First-principles data

With r2SCAN, we obtain for aluminum orthoborate (P2$_1$3) a minimum coincidence cell area A$_{min}$ on Si(001) (misfit ≤ 2%) of 30 Å² and an ε$_{misfit}$ on Si(001) (best simple lattice match) of 0.5 %.